Crystal, Symmetry, System, Theory, Remark, Result
BaSrCuGe, R3m, "(11-20) surface, 10.8 Å film", HSE06 hybrid DFT, doubtful: it includes the strain energy of another functional's geometry, surface formation energy 0.55 J/m^2
AgCrO3F, #12, "N_O defect (1-fold site), 8.33% N doping", mTASK, doubtful, net spin magnetisation per cell 1 Bohr magnetons; largest local spin magnetic moment μ_spin 0.578 Bohr magnetons
GaAl4BP6, #1, -, r2SCAN meta-GGA, -, a 3.737 Å; b 6.187 Å; unit cell dimension c 9.977 Å
AgGaP2S6, #5, -, MACE-MPA-0+D3(BJ) (machine-learned potential), -, polycrystalline shear modulus in the Voigt-Reuss-Hill approximation 18.75 GPa; modulus of elasticity (Hill average) 47.77 GPa; Hill-averaged Poisson ratio 0.274
NbMo4, #69, "(010) surface, 4.5 Å thick film", HSE06 hybrid DFT, -, DOS within ~0.2 eV of E_F 0.697 states/eV per atom
Rb2CuTaSe4, #2, "Cd_Cu defect, 1 of 4 replaced", N12, -, net spin magnetisation per cell 0.998 Bohr magnetons; largest local spin magnetic moment μ_spin 0.217 Bohr magnetons
K2S3, #36, "(100) surface, 7.2 Å thick film", DFT (PBEsol), -, CBM depth below vacuum 3.07 eV
Mg3V2O8, #64, -, N12, -, formation energy -2.53 eV per atom